Calculations on SnCuAsS₄ [Imma] with r2SCAN + SOC (remark: The undoped crystal's own electrons and holes change the coefficient by 10 μV/K or more up to 10¹⁸ per cm³ at 300 K, up to 10¹⁹ at 600 K and up to 10²⁰ at 900 K, and the second set's often at heavier doping and lower temperature too. Those values, of which some even have their sign reversed, hang on the gap, and on giving electrons and holes the same relaxation time. r2SCAN usually makes a gap too narrow. HSE06 gives these bands a gap of 0.66 eV) yield a undoped Seebeck coefficient (b, 300 K) of -50 μV/K.
With r2SCAN + SOC, we obtain for BaLaAgTeS2 [Cmcm] a undoped Seebeck coefficient (900 K) of 15 μV/K.